{"formula": "Sc-doped ZnO (P63mc, 6.25% of Zn sites substituted, 2.6×10²¹ cm⁻³)", "case": "periodically repeated neutral dopants, lattice constants fixed at the undoped r2SCAN values, no SOC", "xc": "HSE06 on r²SCAN geometries", "remark": "this method missed its lab check", "calculated Δ(EC − EV) on doping for the host-like band edges [eV]": -0.184}
{"formula": "cubic SiC (3C, F-43m) doped with 7.6×10²⁰ cm⁻³ Ga (1.56% of the C sites)", "case": "periodically repeated neutral dopants, lattice constants fixed at the undoped r2SCAN values, no SOC", "xc": "DFT-r2SCAN", "remark": "not checked against measurements", "calculated Δ(EC − EV) on doping for the host-like band edges [eV]": 0.133}
{"formula": "heavily phosphorus-doped 4H-SiC (P6_3mc) with 1.56% silicon-site substitution (7.6×10²⁰ cm⁻³)", "case": "periodic neutral impurity centers of 3m symmetry, pseudo-cubic site with a first shell of 4 C, pristine r2SCAN lattice vectors, non-SOC calculation", "xc": "DFT-r2SCAN", "remark": "the same calculation in HSE06 missed its lab check; another form is close in energy, and other methods may prefer it", "calculated Δ(EC − EV) on doping for the host-like band edges [eV]": -0.022}
{"formula": "Si-substituted InGaZnO4 (R3m, 11.1% of the Zn sublattice, 1.4×10²¹ cm⁻³)", "case": "periodically doped crystal, Ga and Zn segregated by layer, neutral dopants, cell held at the pristine r2SCAN size and shape, no spin-orbit interaction", "xc": "LAK on r²SCAN geometries", "remark": "the same calculation in HSE06 missed its lab check", "calculated Δ(EC − EV) on doping for the host-like band edges [eV]": 0.042}
{"formula": "Te-doped 3C-SiC (F-43m) with 3.7% of the C sites substituted (1.8×10²¹ cm⁻³)", "case": "periodically repeated neutral dopants, lattice constants fixed at the undoped r2SCAN values, no SOC", "xc": "HSE06 on r²SCAN geometries", "remark": "this method missed its lab check", "calculated Δ(EC − EV) on doping for the host-like band edges [eV]": -0.661}
{"formula": "0.781 at.% Al-substituted Si (Fd-3m, impurity density 3.9×10²⁰ cm⁻³)", "case": "periodically repeated neutral dopants, lattice constants fixed at the undoped r2SCAN values, no SOC", "xc": "LAK on r²SCAN geometries", "remark": "the same calculation in HSE06 missed its lab check", "calculated Δ(EC − EV) on doping for the host-like band edges [eV]": -0.061}
{"formula": "β polymorph of Ga2O3 (C2/m) with 6.3×10²⁰ tantalum atoms per cm³ in place of 1.67% of its gallium atoms", "case": "ordered array of neutral impurities, 6 nearest-neighbor O, pure host's r2SCAN lattice, spin-orbit coupling neglected", "xc": "LAK on r²SCAN geometries", "remark": "the same calculation in HSE06 missed its lab check", "calculated Δ(EC − EV) on doping for the host-like band edges [eV]": 0.000}
{"formula": "tetragonal SnO2 (P42/mnm) doped with 5.7×10²⁰ cm⁻³ Ta (2.08% of the Sn sites)", "case": "periodically repeated neutral dopants, lattice constants fixed at the undoped r2SCAN values, no SOC", "xc": "TASK on r²SCAN geometries", "remark": "the same calculation in HSE06 missed its lab check", "calculated Δ(EC − EV) on doping for the host-like band edges [eV]": 0.047}